Calculated properties

PBEsol ΔSCF on HSE06+D3(BJ) geometries predicts that an S atom (bonded to 3 Mo at 2.36 to 2.37 Å; 3.2 Å from the defect's centre; 1.5 Å into the monolayer MoS2 from the other interface) at an S vacancy (charge -1; spin moment 1 μB; 1.6 Å into the monolayer MoS2 from the interface) in a stack of amorphous Al2O3 on monolayer MoS2 (remark: atoms' shifts narrowly missed their lab check; one small model of the interface; the mean of any spin-split line) has a S 2p binding energy shift with respect to the same atom without the defect of -0.55 eV.
r2SCAN meta-GGA gives a Si vacancy with added H near the interface of SiO2 on 4H-SiC(11-20) (2.3 Å into the 4H-SiC from interface 1) (remark: one site in one model; the passivant doesn't stay bonded at the defect; the defect moves or rebonds away from this site; its rebonding leaves an atom further out short of a bond; its depth differs with its charge; this method missed its lab check) an O-H bond length, charge state +1 of 0.974 Å, an oxygen–hydrogen harmonic stretching wavenumber, charge state +1 of 3540 cm^-1, an anharmonic ν̃(O–H) stretch, charge state +1 of 3290 cm^-1, a harmonic O–D stretching frequency, charge state +1 of 2577 cm^-1 and an anharmonic O-D stretching frequency, charge state +1 of 2445 cm^-1.
DD-RSH-CAM gives interstitial Ti in wurtzite BeO [P63mc] (remark: a lower state may be missing; less sure for a partly filled d or f shell; the host's gap may be too wide; this method missed its lab check) a (-3/-4) charge transition level above the VBM of 10.35 eV and a (-3/-4) charge transition level below the CBM of 1.31 eV.
RPBE on r²SCAN geometries gives migration of the magnesium interstitial in hafnium(III) nitride [Fm-3m, #225] (remark: not checked against measurements) a 3D migration barrier of 1.60 eV and a transition-state solution energy of Mg, highest saddle, vs. elemental bulk Mg of 11.13 eV.
r²SCAN ΔSCF on HSE06 geometries predicts that a Hf atom (bonded to 6 O at 1.94 to 2.44 Å; 2.0 Å from the defect's centre; 3.4 Å into the amorphous HfO2 from the SiO2/HfO2 interface nearest the channel's upper face) at an O vacancy (charge +2; 3.5 Å into the amorphous HfO2 from the SiO2/HfO2 interface nearest the channel's upper face) in a stack of HfO2/SiO2 bilayer on (110) silicon (remark: atoms' shifts narrowly missed their lab check; one small model of the interface; includes a wider rearrangement of the stack; atoms move off their sites; the defect has rebonded away from its first site; a final state kept from drawing electrons into an empty level; the frozen core made Hf's shifts 21% too large in test molecules) has a ΔE_B(Hf 4f) referenced to the average line position inside the a-HfO2 layer without the defect of 0.45 eV.
B2GP-PLYP-D3(BJ)//ωB97X-D3(BJ) gives the gas-phase dissociative electron attachment e⁻ + Te(NH2)(OtBu) → Te(OtBu) + NH2⁻ (remark: not checked against measurements) a thermochemical reaction threshold ΔE(0 K) of 1.71 eV.
rev-vdW-DF2//r²SCAN+rVV10 predicts that the reaction H(g) + SiH2Cl* → SiH2* + HCl(g) (abstraction by a radical) at a surface C atom on (110) surface of diamond covered with hydrogen except at the reaction site (a neighbouring C bears H, 1.07 nm² cell) (remark: r2SCAN+rVV10 missed its lab check on barriers) has an E_a (relative to the adsorbed state) of 0.24 eV, an energy of the transition state above the separated reactants of 0.13 eV, a reverse barrier height with respect to the products in their adsorbed state of 0.47 eV and an E_a,overall incl. desorption (largest energy increase from any state to a later one) of 0.24 eV.
harmonic transition-state theory on r²SCAN+rVV10//rev-vdW-DF2 predicts that the loss of one H atom from adsorbed CH3CH2OH to the Mo(110) surface, leaving CH3CHOH* and H*, at a (CH3)3CN precoverage of 2.9 per nm² (1.75 nm² cell) (remark: the same calculation in rev-vdW-DF2 missed its lab check on clean surfaces' barriers) has a log10(k_1/s⁻¹), forward step, T = 200 °C of 5.7, a log10(k_1/s⁻¹), forward step, T = 300 °C of 6.8, a log10(k_1/s⁻¹), forward step, T = 400 °C of 7.6 and a log10 of the reverse rate constant in s⁻¹ at 300 °C, per site at unit coverages of 1.3.
DD-PBE0 on HSE06 geometries gives a lanthanum–hydrogen defect pair (La_Hf–H_i) in hafnium(IV) silicate [I4_1/amd, #141] (charge +2, spin 1, about C1 symmetry, nucleus: Si with 4 O at 1.60 to 1.65 Å, 1.65 Å from the atom with the most spin) (remark: the defect's images may have set the spin's place; the isotropic part lacks core polarization) an isotropic ²⁹Si hyperfine parameter A_iso of 12.5 MHz and an anisotropic HF interaction constant b for ²⁹Si (defined by A∥ = a + 2b) of -0.48 MHz.
HSE06 hybrid DFT predicts that interstitial silver (Ag_i) in monoclinic gallium sesquioxide (with the pure elements as reservoirs) (remark: a lower state may be missing; not checked against measurements) has a formation energy at the VBM for charge state +3 of 0.00 eV.
LAK on r²SCAN geometries gives an O atom (bonded to 1 In and 3 Zn; 3.45 Å from the defect) at an O vacancy holding one H (charge -1; as H on metal; the missing O was bonded to 1 In and 2 Zn; nearest metals Zn at 1.6 Å, Zn at 1.8 Å, In at 1.8 Å, Zn at 2.8 Å and In at 2.9 Å) in amorphous In-Ga-Zn-O (In:Ga:Zn = 1:1:4) (remark: such values missed their lab check; a learned potential made the glass; metals trap two of the electrons, and in HSE06 such forms are almost never as stable as charge +1; the sign means little, as η is near 1) a C_Q (e²qQ/h) of ¹⁷O of -2.36 MHz.
rev-vdW-DF2 gives scission of surface-bound Ti(CH3)Cl into surface-bound TiCl and CH3 on the Si/Ti termination of Ti5Si3(0001) (remark: this method missed its lab check; the program warned about an electronic state) an E_a from the adsorbed reactant of 0.60 eV.
rev-vdW-DF2 gives H-doped Pt(111) (one substitutional dopant, site 2.3 Å below the surface) (H sits at the side of the vacancy, whose formation is included) (remark: this method missed its lab check on pure metals) an E_f(H_Pt) with μ_H = ½ E(H2, g) and μ_Pt from bulk Pt of 0.43 eV and an energy change on moving the impurity to this site from an equivalent site 4.6 Å below the surface of -0.25 eV.
r²SCAN+rVV10 gives a Cl atom (bonded to 3 W of the surface) of the adsorbed product of the step SiCl4 → SiCl3* + Cl* on clean (110) surface of tungsten (coverage 0.88 per nm²) (remark: the product may have lower forms) a shortest Cl(adsorbate)–W(surface) bond length of 2.49 Å, a Cl-W bond length to surface (max) of 2.58 Å and a height above the topmost non-hydrogen atom of the adsorbate-free surface of 1.9 Å.
RPBE//r²SCAN+rVV10 predicts that the ligand transfer F* + TiCl4 → Cl* + TiFCl3, which hands Cl to a top Al atom (originally bonded to 5 F) on α-AlF3(11-20) (1.39 nm² cell) (remark: r2SCAN+rVV10 missed its lab check on barriers; a higher saddle may lie on the way; a lower path may exist; a more strongly bound state lies off this path) has an E_a,overall (largest rise from any state to a later one, incl. desorption) of 0.75 eV.
LC-ωPBE-D3(BJ)/SMD//B3LYP-D4 gives aqueous-phase scission of the silicon–oxygen bond in SiH(GeH3)2-OH (a molecular model for SiGe) by the F⁻ ion (3 further explicit waters, etchant at 1 mol/L, associative path) (remark: this method missed its lab check; rough, as its top isn't a saddle) a ΔG‡ at 25 °C (maximum rise in G from the reactants or any prior minimum) of 96.1 kJ/mol and a per-bond log10 TST rate (rate in s⁻¹) for 1 M etchant at T = 25 °C of -4.1.